Simulation summary

| crystal | symmetry | case | method | remark | result |
|---|---|---|---|---|---|
| isolated N⁰–Ta⁰ atom pair | - | zero of energy at infinitely separated atoms, lowest electronic state obtained | scalar-relativistic CCSD(T) | not checked against measurements | interaction energy (0.5 Å apart) 760.4 eV; interaction energy (0.6 Å apart) 418.7 eV |
| OH-terminated amorphous SiO2 (4.1 OH nm⁻²) | - | RuO4 adsorbed on a full inhibitor layer of pivalic acid (bound by tBuCOOH + OH* → C5H9O2* + H2O; 2.8 per nm²), less one molecule per cell,, 1.45 nm² surface unit cell, gas-phase pressure of 10 Pa | transition-state theory on rev-vdW-DF2//r2SCAN+rVV10 | not checked against measurements; one patch of a glass that a learned potential made; the slab has a lower form; with estimated vibrations | log10 of the equilibrium fractional coverage by the intact molecule, ignoring reactions (250 °C) -7.8 |
| ferroelectric orthorhombic hafnium oxide | - | vacant O site (Vac_O), q = +1, S = 1/2, 3-fold coordinated O site with a mean Hf–O distance of 2.10 Å, approximate C1 symmetry | r2SCAN on HSE06 geometries | the electron may be partly the host's own | net spin on all the Hf atoms 0.62 electrons; net spin on all the O atoms 0.38 electrons |
| diamond-cubic germanium | Fd-3m | substitutional O impurity (O_Ge), at the measured lattice, charge 0, C2v symmetry, local vibrational mode: the highest of 2, an asymmetric Ge-O-Ge stretch | DFT (r2SCAN) | - | share of the mode's kinetic energy (on the defect's O) 0.90; share of the mode's kinetic energy (on a Ge 1.84 Å from the defect's O, the higher in share of 2 such) 0.05; share of the mode's kinetic energy (on a Ge 1.84 Å from the defect's O, the lower in share of 2 such) 0.05; angle of the motion from a ⟨110⟩ direction (for the defect's O) 0 degrees |
| the gas-phase dissociative electron attachment e⁻ + SiF3(NHMe) → SiF2(NHMe)⁻ + F | - | - | ωB97M-V//ωB97X-D3(BJ) | not checked against measurements | thermochemical threshold energy at 0 K 5.20 eV |
| the gas-phase dissociative ionization e⁻ + CoOCl2 → CoOCl⁺ + Cl + 2 e⁻ | - | - | PBE0-D3(BJ)//ωB97X-D3(BJ) | not checked against measurements; a ground state's spin is unsure | thermochemical threshold energy at 0 K 12.78 eV |
| β-Si3N4(0001) with 6.0 Si-H and 6.0 NH per nm² | - | surface Si atom (bonded to 4 N; 1.6 Å below the surface's top heavy atom; one of 9 alike) | r2SCAN on r2SCAN+rVV10 geometries | - | Bader charge of Si (ground state) 3.09 e; Bader charge of Si (with the core hole, counting its charge) 3.08 e |
| Al2O3(0001) (α phase, clean surface) | - | surface Al atom (bonded to 3 O, and to Cl of the adsorbate; 0.3 Å above the adsorbate-free surface's top heavy atom) beside reacted SiCl4 (split into Cl3Si (on Al and O) and Cl (on Al)), 0.73 nm⁻² coverage | r2SCAN ΔSCF on r2SCAN+rVV10 geometries | its lab check passed, but had no case like this; its calibration, in a metal, may not carry over; other products may be lower | core-level Al 2p3/2 binding energy (from the vacuum level of the adsorbate-free surface, calibrated to one measured line) 78.93 eV |